DFT results

RPBE gives a slab cut parallel to the (11-20) plane of CoAg (~8 Å thick, outermost Ag replaced by Cu) a net magnetization of 0.8 μ_B/atom. DFT (LDA) predicts that a free-standing 2D crystal of orthorhombic copper(II) metasilicate (Pmma, #51) (number of layers: 2) (remark: not the ground state) has a net magnetization of 0.0 μ_B/atom. HSEsol gives a free-standing 2D crystal of Cr2Br3Cl3 a net magnetization of 0.8 μ_B/atom. DFT-PBEsol predicts that rhombohedral NiFe (11-20) (R-3m, #166) (3.7 Å thick) has a net magnetization of 1.8 μ_B/atom. DFT-r2SCAN gives a slab cut parallel to the (100) plane of CoCu4 (film thickness ~7 Å, {211}-oriented with respect to the parent cubic axes, Ag in place of the outermost Cu) a net magnetization of 0.4 μ_B/atom. DFT-PBEsol gives CoCu (P-6m2) a net magnetization of 0.8 μ_B/atom. DFT-PBE gives orthorhombic MgCu2O3 (100) (Pmmn, #59) (6.1 Å thick) (remark: doubtful) a net magnetization of 0.1 μ_B/atom. DFT-PBE gives monoclinic HfTiV2O8 (P2, #3) a net magnetization of 0.2 μ_B/atom. PBE+rVV10L gives bcc Fe (Im-3m) a net magnetization of 2.2 μ_B/atom. When it is measured, the saturation moment per atom is 2.2 μB (bcc). DFT-PBE predicts that L12 Fe3Pt (111) (Pm-3m, #221) (8.6 Å thick) has a net magnetization of 2.2 μ_B/atom. DFT (LDA) gives tetragonal CoAgAl2 (110) (P4/mmm, #123) (8.1 Å thick) a net magnetization of 0.0 μ_B/atom. DFT-PBE gives a slab cut parallel to the (100) plane of MnFeGe4 (~9 Å thick, outermost Ge replaced by Pb) a net magnetization of 0.6 μ_B/atom. DFT-PBEsol predicts that L12 PtNi3 (111) (8.3 Å thick) has a net magnetization of 0.6 μ_B/atom. DFT-PBEsol predicts that the (110) surface of PtNi2 (I4/mmm) (9.3 Å film) has a net magnetization of 0.6 μ_B/atom. DFT-PBEsol predicts that C14 Laves phase NbFe2 (remark: doubtful) has a net magnetization of 0.1 μ_B/atom. DFT-PBE gives fcc cobalt metal (110) (8.6 Å thick) a net magnetization of 1.7 μ_B/atom.